When orthorhombic CsCr3O8 (cesium chromium oxide) (space group Pnma, no. 62) is calculated with r²SCAN+U, the enthalpy of formation is -1.96 eV/atom.
When triclinic C8H12O2 (space group P-1, no. 2) is calculated with r²SCAN+rVV10, the average Bader volume of C is 7.7 Å³, the average Bader volume of H is 6.2 Å³ and the average Bader volume of O is 16.8 Å³.
We ran r²SCAN on tetragonal intermetallic Mg4NiIr (space group P4/mmm, no. 123) and found that its reflectance trough wavelength is 520 nm and its dip reflectivity R_dip is 49 %.
When triclinic AgK2PS4 (space group P-1, no. 2) is calculated with r²SCAN+rVV10, the pressure coefficient of the band gap dE_g/dP is -63.4 meV/GPa, the theoretical dE_g/d ln V is 1.45 eV and the bulk modulus is 22.9 GPa.